DFT results

We ran r2SCAN on scheelite LuPO4 and found that its electron effective mass is 1.80 electron masses.
We ran r²SCAN+rVV10 on monoclinic Ac2NpN2Te2 (space group C2/m, No. 12) and found that its electron effective mass is 0.24 electron masses.
When monoclinic CaAc2ZrO6 (space group P21/c, No. 14) is calculated with r2SCAN, the electron effective mass is 1.70 electron masses.
When trigonal LaCrTiO6 (space group P-31c, No. 163) is calculated with r²SCAN+U, the electron effective mass is 3.50 electron masses.
We ran r2SCAN on monoclinic Sr2GeO4 (space group P21/m, No. 11) and found that its electron effective mass is 0.44 electron masses.
We ran r²SCAN+rVV10 on tetragonal Cu2MnGeTe4 (space group I-42m, No. 121) and found that its electron effective mass is 0.36 electron masses.
When rhombohedral Cu2CdSn3S8 (space group R-3m, No. 166) is calculated with r2SCAN, the electron effective mass is 0.23 electron masses.
When monoclinic NdSm3S6 (space group P21/m, No. 11) is calculated with r²SCAN+rVV10, the electron effective mass is 0.77 electron masses.
When orthorhombic Fe2OBr2 (space group Fddd, No. 70) is calculated with r²SCAN+U, the electron effective mass is 1.60 electron masses.
When rhombohedral La3GdZr4O14 (space group R-3m, No. 166) is calculated with r2SCAN, the electron effective mass is 4.10 electron masses.
When KDy(SeO4)2 (space group P-3) is calculated with r2SCAN, the electron effective mass is 0.61 electron masses.
We ran r2SCAN on monoclinic Ca2Mg5Si8O22(OH)2 (space group C2/m, No. 12) and found that its electron effective mass is 0.49 electron masses.
We ran r2SCAN on monoclinic Ag2As2O7 (space group C2/c, No. 15) and found that its electron effective mass is 3.00 electron masses.
When triclinic Mg2ScMoO6 (space group P1, No. 1) is calculated with r²SCAN+U, the electron effective mass is 5.50 electron masses.
When orthorhombic SrCu2S2 (space group Pnma, No. 62) is calculated with r2SCAN, the electron effective mass is 0.30 electron masses.
When trigonal CsHgRhCl6 (space group P312, No. 149) is calculated with r²SCAN+rVV10, the electron effective mass is 7.70 electron masses.